According to DFT (LDA), cubic TiAuIn in F-43m has a cell volume per atom of 19.8 Å³ per atom.
At the DFT-HSE06 level, rhombohedral Na2SrGeCl6 in R3 (remark: doubtful: it includes the strain energy of another functional's geometry) shows a formation energy per atom of -1.79 eV per atom.
At the r²SCAN+rVV10 level, cubic CoPt3Si8 in Pm-3m shows a formation energy per atom of -0.44 eV per atom.
According to DFT-r2SCAN, monoclinic LiAlTe2O8 in C2/m (in the LiAlSe2O8 lattice) (remark: without LO-TO splitting) has a highest-frequency Γ mode without LO–TO splitting of 888 cm^-1.
At the DFT-r2SCAN level, orthorhombic Y2Ir2In in Immm shows a λe-ph of 0.698 and a mean free path of electrons at 300 K of 3.613 nm.
At the DFT-PBEsol level, TaNi5 in F-43m shows a cell volume per atom of 11.4 Å³ per atom.
At the DFT-PBEsol level, monoclinic Na2AcLuSe4 in P2/m shows a computed minimum direct energy gap of 1.942 eV.
At the LDA+U level, tetragonal DyRuSi3 in I4mm shows a magnetic moment per atom of 1.00 μ_B/atom.